Q: What does r²SCAN+SOC give for the (100) surface plane of BaZrWN₄ (No. 11) (10.9 Å slab)?
A: The calculated smallest direct gap is 1.775 eV.

Task: estimate the HSE06 result for the (101) surface plane of cadmium selenide (No. 136) (11.2 Å slab).
Answer: calculated smallest direct gap 2.184 eV
In experiments on bulk CdSe (hexagonal, P63mc), the band gap is 1.74 eV.

Q: What does r2SCAN give for an ultrathin sheet of ordered Zr₀.₅Ti₀.₅S₂ (No. 10) (thickness of 2 layers)?
A: The calculated smallest direct gap is 0.696 eV.

Task: estimate the MS-PBEl result for an ultrathin sheet of LaH₂I (No. 164) (1 layer thick).
Answer: calculated smallest direct gap 3.006 eV